{"formula": "clean W(110) surface", "case": "surface W atom (bonded to H and 10 W, and to B of the adsorbate; level with the adsorbate-free surface's top heavy atom; one of 2 alike) beside reacted B2H6 (split into BH3 (on W), BH2 (on W) and H (on W)), coverage 0.88 per nm²", "xc": "RPBE ΔSCF on r2SCAN+rVV10 geometries", "remark": "its lab check passed, but had no case like this; other products may be lower", "core-level W 4f7/2 binding energy (from the Fermi level, calibrated to one measured line) [eV]": 31.14, "core-level W 4f7/2 binding-energy shift (relative to the substrate's own line) [eV]": -0.25}